| formula | system | functional | remark | formation energy of the most stable site plus percolation barrier for migration, charge +2 [eV] |
|---|---|---|---|---|
| an O vacancy in amorphous InGaZnO4 (cooled at 270 K/ps) | 168-atom sample no. 5, Fermi level at the conduction band minimum, against ½O2 | DFT-r2SCAN | a learned potential made the glass; not checked against measurements; corrected for the glass's own relaxation; a lower path may be missing | 3.10 |